Computed values

crystal & system & theory & remark & log10 of the net turnover frequency in s⁻¹ at 150 °C, neglecting competing reactions & log10 of the net turnover frequency in s⁻¹ at 250 °C, neglecting competing reactions \\
\hline
TiN(100) (clean surface) & reaction Mo(MeCp)(CO)2(NO) → O* + C8H7MoNO2* (Mo(MeCp)(CO)2(NO) = dicarbonyl(methylcyclopentadienyl)(nitrosyl)molybdenum) at a full inhibitor layer of acetylacetone (enol) (bound by Hacac → C5H7O2* + ½ H2; 3.4 per nm²), less one molecule per cell,, lateral cell area 1.78 nm², under 10 Pa of gas & transition-state theory on r²SCAN+rVV10 & not checked against measurements; from a constrained structure, not a true saddle; the rate leaves out the wait in a deeper state, so may be far too fast; the top may be a constrained point on the way into the layer; with estimated vibrations & -1.6 & -1.9 \\